Calculations on a neutral Zr vacancy in AlB2-type ZrB2 [P6/mmm] (24-atom cell, B-rich) with PBEsol yield a formation energy of 3.03 eV.

With MACE-MPA-0 (machine-learned potential), we obtain for the neutral Mg self-interstitial in orthorhombic ordered Ba2MgInSi1.5Ge0.5 [Fmm2] (24-atom cell, from the pure elements) a formation energy of 0.72 eV.

With PBE, we obtain for a neutral Al-site vacancy (next to 2 Ag and 4 Al) in monoclinic Hf4AuAgAl6 [C2/m] (36-atom cell, from the pure elements) (remark: doubtful: it includes the strain energy of another functional's geometry) a formation energy of 2.25 eV.

With rev-vdW-DF2, we obtain for a neutral Te vacancy (site 3 of 3) in WMoSeTe3 [P3m1] (24-atom cell, from the pure elements) a formation energy of 2.48 eV.